crystal	system	method	remark	result
hydrolysis of the Ti–O bond in the TiO₂ cluster model Ti(OH)₃-OTi(OH)₃ by H2O in aqueous solution	hydrolysis in pure water, 2 additional explicit water molecules	ωB97M-V/SMD//B3LYP-D4	this method missed its lab check; includes the metal's uptake of water; the metal may hold too few waters; forms with a further bridge, which can be much lower, were left out	Gibbs energy change ΔG for forming the prereaction complex from the separated reactants at 25 °C 4.1 kJ/mol; free energy barrier to Ti–O bond breaking measured from the isolated reactants at 25 °C 40.9 kJ/mol; G(product complex) − G(separated reactants) at 25 °C 32.3 kJ/mol
otherwise H-covered Si(110)	reaction PH2* + H* → PH* + H2(g) (elimination from an adsorbed fragment; the group's H leaves with the other site's H) at two bonded surface atoms (Ge-PH2 and Ge-H), 1.25 nm² cell	r²SCAN+rVV10	-	H–H separation in the transition state (bond formed in the reaction) 0.78 angstrom; TS bond length of the scissile P-H bond 2.35 angstrom; TS bond length of the scissile Ge-H bond 2.38 angstrom; imaginary wavenumber of the transition state (lower limit) 278 1/cm
SiHCl₃* → SiHCl₂* + Cl* on O-precovered, Si-terminated tetragonal MoSi₂(112) (12.1 O/nm²)	surface cell area 1.24 nm²	harmonic transition-state theory on rev-vdW-DF2	this method missed its lab check on clean surfaces' barriers; the layer has a lower arrangement that the search missed; the surface itself rearranges; may include a further rebuilding of the surface; the barrier may be too low, as DFT didn't follow the whole path	log10 of the reactive sticking coefficient at 300 °C, neglecting site blocking by the layer -10.6
Y-V co-doped Pbcn HfO₂ (3.12 cat.% Y, 3.12 cat.% V)	relaxed lattice parameters and positions (zero stress), one Hf₃₀YVO₆₄ SQS, no configurational averaging	DFT-LDA	not checked against measurements	energy above the polar orthorhombic phase (Pca2_1) 105.2 meV per formula unit